{"formula": "monoclinic Ca3Ac2Sb3O14", "sg": "C2/m, #12", "xc": "r2SCAN", "electrons per atom (filled shells, Sb 5p)": 1.1, "band centre from the Fermi level (filled shells, Sb 5p) [eV]": -4.22, "electrons per atom (filled shells, O 2p)": 5.0, "band centre from the Fermi level (filled shells, O 2p) [eV]": -1.79}
{"formula": "monoclinic GdSBr", "sg": "P21/c, #14", "xc": "r2SCAN+rVV10", "electrons per atom (filled shells, Gd 5d)": 1.7, "electrons per atom (filled shells, Gd 4f)": 7.1, "band centre from the valence band top (filled shells, Gd 4f) [eV]": -4.23, "electrons per atom (filled shells, S 3p)": 4.7, "band centre from the valence band top (filled shells, S 3p) [eV]": -1.63, "electrons per atom (filled shells, Br 4p)": 5.4}
{"formula": "orthorhombic Fe5RhAl6", "sg": "Cmmm, #65", "xc": "r2SCAN", "electrons per atom (filled shells, Fe 3d)": 6.9, "band centre from the Fermi level (filled shells, Fe 3d) [eV]": -2.32, "electrons per atom (filled shells, Rh 4d)": 8.5, "band centre from the Fermi level (filled shells, Rh 4d) [eV]": -3.38, "electrons per atom (filled shells, Al 3p)": 2.3, "band centre from the Fermi level (filled shells, Al 3p) [eV]": -4.19}
{"formula": "orthorhombic BaNi2In3", "sg": "Cmcm, #63", "xc": "r2SCAN", "electrons per atom (filled shells, Ba 5p)": 5.9, "band centre from the Fermi level (filled shells, Ba 5p) [eV]": -14.00, "electrons per atom (filled shells, Ni 3d)": 8.9, "band centre from the Fermi level (filled shells, Ni 3d) [eV]": -1.58, "electrons per atom (filled shells, In 5s)": 1.2, "band centre from the Fermi level (filled shells, In 5s) [eV]": -5.91}